DFT results

pristine W(110), ordered monolayer of the amine C4H11N (R-NH2 → RNH2*, R = butyl), grafting density 4.72 molecules/nm², 1 per simulation cell | r2SCAN+rVV10 on rev-vdW-DF2 geometries (remark: this kind of calculation missed its lab check; such changes were mostly too negative) | change in work function on coating: -3.13 eV
pristine Au(111), ordered monolayer of the thiol C12H10S (R-SH → RS* + ½ H2, R = biphenyl-4-yl), grafting density 3.92 molecules/nm², 2 per simulation cell | optB88-vdW on rev-vdW-DF2 geometries (remark: this kind of calculation missed its lab check; without the metal adatoms that real thiolates bind; such changes were mostly too negative; noisy by about 0.05 eV; without the herringbone reconstruction) | change in work function on coating: -1.33 eV
pristine Mo(110), ordered monolayer of the phosphonic acid C8H19O3P (R-PO(OH)2 → RPO3* + H2, R = octyl), grafting density 4.77 molecules/nm², 1 per simulation cell | r2SCAN+rVV10 on rev-vdW-DF2 geometries (remark: this kind of calculation missed its lab check; such changes were mostly too negative) | change in work function on coating: -1.28 eV
anatase-type TiO2 with a clean exposed (101) plane, ordered monolayer of the thiol C18H38S (R-SH → RS* + H*, R = octadecyl, H* on a surface anion), grafting density 2.58 molecules/nm², 1 per simulation cell | r2SCAN+rVV10 on rev-vdW-DF2 geometries (remark: this kind of calculation missed its lab check; such changes were mostly too negative; protons moved, so the layer isn't quite the equation's product) | change in work function on coating (the step in the vacuum level, with no band bending): -1.32 eV
pristine Cu(111), ordered monolayer of the phosphonic acid C6H7O3P (R-PO(OH)2 → RPO3* + H2, R = phenyl), grafting density 4.55 molecules/nm², 2 per simulation cell | rev-vdW-DF2 (remark: this kind of calculation missed its lab check; such changes were mostly too negative) | change in work function on coating: -1.28 eV
pristine TiN(100), ordered monolayer of the thiol C8H18S (R-SH → RS* + ½ H2, R = octyl), grafting density 4.48 molecules/nm², 2 per simulation cell | rev-vdW-DF2 (remark: this kind of calculation missed its lab check; such changes were mostly too negative) | change in work function on coating: 0.87 eV
bare (001) surface of the monoclinic polymorph of WO3, ordered monolayer of the carboxylic acid C19H38O2 (R-COOH → RCOO* + H*, R = octadecyl, H* on a surface anion), grafting density 3.69 molecules/nm², 2 per simulation cell | rev-vdW-DF2 (remark: this kind of calculation missed its lab check; such changes were mostly too negative; protons moved, so the layer isn't quite the equation's product) | change in work function on coating (the step in the vacuum level, with no band bending): -1.91 eV
pristine Cu2O(111), ordered monolayer of the phosphonic acid C6H6F9O3P (R-PO(OH)2 → RPO3H* + H*, R = 1H,1H,2H,2H-perfluorohexyl, H* on a surface anion), grafting density 2.15 molecules/nm², 2 per simulation cell | rev-vdW-DF2 (remark: this kind of calculation missed its lab check; such changes were mostly too negative; a non-stoichiometric surface may be more stable; a proton has passed between the heads, so the equation gives their average form; includes a rearrangement of the surface) | change in work function on coating (the step in the vacuum level, with no band bending): -0.10 eV
pristine Co(0001), ordered monolayer of the amine C12H27N (R-NH2 → RNH2*, R = dodecyl), grafting density 5.44 molecules/nm², 2 per simulation cell | rev-vdW-DF2 (remark: this kind of calculation missed its lab check; such changes were mostly too negative) | change in work function on coating: -3.24 eV
pristine Ag(111), ordered monolayer of the phosphonic acid C4H11O3P (R-PO(OH)2 → RPO3H* + ½ H2, R = butyl), grafting density 3.47 molecules/nm², 1 per simulation cell | rev-vdW-DF2 (remark: this kind of calculation missed its lab check; such changes were mostly too negative) | change in work function on coating: -0.61 eV
bare GaN(10-10), ordered monolayer of the thiol C8H18S (R-SH → RS* + H*, R = octyl, H* on a surface anion), 3.04 molecules per nm², 1 per cell | BEEF-vdW on rev-vdW-DF2 geometries (remark: this kind of calculation missed its lab check; such changes were mostly too negative) | change in work function on coating (the step in the vacuum level, with no band bending): -0.12 eV
pristine Ta(110), ordered monolayer of the carboxylic acid C5H10O2 (R-COOH → RCOO* + ½ H2, R = butyl), grafting density 5.21 molecules/nm², 2 per simulation cell | optB88-vdW on rev-vdW-DF2 geometries (remark: this kind of calculation missed its lab check; such changes were mostly too negative; noisy by about 0.05 eV; a carboxylate has bent over, and binds through its carbon too) | change in work function on coating: -2.16 eV
pristine Ru(0001), ordered monolayer of the carboxylic acid C11H5F17O2 (R-COOH → RCOO* + ½ H2, R = 1H,1H,2H,2H-perfluorodecyl), grafting density 2.65 molecules/nm², 1 per simulation cell | optB88-vdW on rev-vdW-DF2 geometries (remark: this kind of calculation missed its lab check; such changes were mostly too negative; noisy by about 0.05 eV) | change in work function on coating: -0.54 eV
bare (-111) surface of the monoclinic polymorph of HfO2, ordered monolayer of the phosphonic acid C11H23O3P (R-PO(OH)2 → RPO3H* + H*, R = undec-10-enyl, H* on a surface anion), grafting density 2.29 molecules/nm², 1 per simulation cell | r2SCAN+rVV10 on rev-vdW-DF2 geometries (remark: this kind of calculation missed its lab check; such changes were mostly too negative; protons moved, so the layer isn't quite the equation's product) | change in work function on coating (the step in the vacuum level, with no band bending): -1.08 eV
bare (-111) surface of the monoclinic polymorph of ZrO2, ordered monolayer of the phosphonic acid C11H25O3P (R-PO(OH)2 → RPO3H* + H*, R = undecyl, H* on a surface anion), grafting density 2.25 molecules/nm², 1 per simulation cell | r2SCAN+rVV10 on rev-vdW-DF2 geometries (remark: this kind of calculation missed its lab check; such changes were mostly too negative; protons moved, so the layer isn't quite the equation's product) | change in work function on coating (the step in the vacuum level, with no band bending): -1.03 eV
α-Al2O3 (surface orientation (0001), no adsorbates), ordered monolayer of the carboxylic acid C13H23F3O2 (R-COOH → RCOO* + H*, R = 12,12,12-trifluorododecyl, H* on a surface anion), grafting density 3.83 molecules/nm², 3 per simulation cell | BEEF-vdW on rev-vdW-DF2 geometries (remark: this kind of calculation missed its lab check; such changes were mostly too negative; includes a rearrangement of the surface; a surface atom has sunk, which raises the work function, and another form may be as low) | change in work function on coating (the step in the vacuum level, with no band bending): 1.78 eV
α-SiO2(0001) (quartz) bearing 9.7 geminal Si-OH groups per nm², ordered monolayer of the silanetriol C6H7F9O3Si (O-H* + R-Si(OH)3 → O-Si(OH)2R* + H2O, R = 1H,1H,2H,2H-perfluorohexyl), grafting density 3.25 molecules/nm², 2 per simulation cell | rev-vdW-DF2 (remark: this kind of calculation missed its lab check; such changes were mostly too negative; the silanes aren't cross-linked) | change in work function on coating (the step in the vacuum level, with no band bending): 1.03 eV
bare wurtzite ZnO(10-10), ordered monolayer of the thiol C4H10S (R-SH → RS* + H*, R = butyl, H* on a surface anion), 4.47 molecules per nm², 3 per cell | BEEF-vdW on rev-vdW-DF2 geometries (remark: this kind of calculation missed its lab check; such changes were mostly too negative) | change in work function on coating (the step in the vacuum level, with no band bending): -0.58 eV
pristine Rh(111), ordered monolayer of the thiol C8H18S (R-SH → RS* + ½ H2, R = octyl), grafting density 4.02 molecules/nm², 1 per simulation cell | optB88-vdW on rev-vdW-DF2 geometries (remark: this kind of calculation missed its lab check; such changes were mostly too negative; noisy by about 0.05 eV) | change in work function on coating: -1.57 eV
bare Ni(111), ordered monolayer of the thiol C4H10S (R-SH → RS* + ½ H2, R = butyl), 5.5 molecules per nm², 2 per cell | r2SCAN+rVV10 on rev-vdW-DF2 geometries (remark: this kind of calculation missed its lab check; such changes were mostly too negative) | change in work function on coating: -1.62 eV
pristine Ir(111), ordered monolayer of the carboxylic acid C19H38O2 (R-COOH → RCOO* + ½ H2, R = octadecyl), grafting density 4.49 molecules/nm², 2 per simulation cell | r2SCAN+rVV10 on rev-vdW-DF2 geometries (remark: this kind of calculation missed its lab check; such changes were mostly too negative) | change in work function on coating: -2.01 eV